Computed values

r2SCAN+rVV10 predicts that the etch step (*O)SiF3 + HCl(g) → *OH + SiClF3(g) (HCl breaking the last Si-O back bond; once the site has reacted with 3 HF) on clean α-quartz SiO₂(0001) with siloxane-bridge termination (1.44 nm² cell) has an interatomic distance between the newly bonded O and H atoms in the product of 0.97 Å.